Calculated properties

formula  symmetry  theory  result  observed
Bi4Ti3O12  I4/mmm  r2SCAN shifted to the HSE06 gap + spin-orbit coupling  n_∞ 2.57; high-frequency relative permittivity 6.63; refractive index at a wavelength of 589 nm 2.71; long-wavelength Δn 0.099; birefringence value (Δn) at λ = 589 nm 0.125; threshold energy for direct absorption of 1 per micrometer 3.50 eV  Bi4Ti3O12 (phase not stated): refractive index 2.59 (single crystal)
SnK₂As₂Se₆  P3̄  r2SCAN+rVV10 shifted to the HSE06 gap  n_∞ 2.71; high-frequency relative permittivity 7.32; refractive index at a wavelength of 589 nm 2.98; long-wavelength Δn 0.475; birefringence value (Δn) at λ = 589 nm 0.626; threshold energy for direct absorption of 1 per micrometer 1.69 eV  -
MnSr₂Te₂F₂  P4̄m2  DFT-r2SCAN  K/G 1.94; P-wave velocity V_P 3.98 km s⁻¹; transverse acoustic velocity 2.20 km s⁻¹; average speed of sound 2.45 km s⁻¹; θ_Debye 251 K; κ_L,min 0.55 W/m·K  -
FeNiPd14  Amm2  DFT-r2SCAN  average Fe Bader charge 0.85 e; average Ni Bader charge 0.34 e; average Pd Bader charge -0.08 e  -
K2NaTlO3  P21/c  DFT-HSE06  calculated min. direct gap 2.66 eV; bandgap calculated with spin–orbit coupling (SOC) 2.67 eV; calculated direct gap E_g,dir with spin-orbit coupling included 2.67 eV  -
Pd₈Fe₂Hf  C2/m  DFT-r2SCAN  modulus of the Fe atomic spin moment with SO coupling 3.45 μB; net spin moment with SOC 7.49 μB per formula unit  -
Al₃Ir₂NiTiHf₂  Amm2  DFT-r2SCAN  imaginary dielectric function ε_2 (interband only) at 3 eV 17; imaginary dielectric function ε_2 (interband only) at 5 eV 10  -
NpMgYO₆  P3̄1c  DFT-r2SCAN  hole effective mass m_h* in the (001) plane 5.5 m_0; c-axis hole effective mass 1.6 m_0  -
AuAg₃Pd₄  I4/mmm  DFT-r2SCAN  C_abs/V of a small sphere in water (400–700 nm) 21 μm²/μm³; C_abs/V of a small sphere in water (700–1350 nm) 5.7 μm²/μm³  -
Ac₂AsH₂I  P3̄m1  DFT-r2SCAN  principal EFG component V_zz at the H site -0.28 ×10²¹ V/m²; H-site field-gradient asymmetry parameter 0.00; H quadrupolar coupling constant C_Q (absolute value) 0.019 MHz; H NQR frequency ν_NQR (highest line) 0.014 MHz; principal EFG component V_zz at the I site 12.5 ×10²¹ V/m²; I-site field-gradient asymmetry parameter 0.00  -
ZnPb₂O₂Br₂  C2/m  r2SCAN+rVV10  hole effective mass at 5 degrees from the direction perpendicular to the bc plane 0.71 m_0; hole effective mass along [010] 0.84 m_0; hole effective mass m_h* at 5° from [001] 1.6 m_0  -
AlZn₃Mg₄Sr₂  P4̄m2  DFT-r2SCAN  C_abs/V of a small sphere in water (400–700 nm) 24 μm²/μm³; C_abs/V of a small sphere in water (700–1350 nm) 3.3 μm²/μm³  -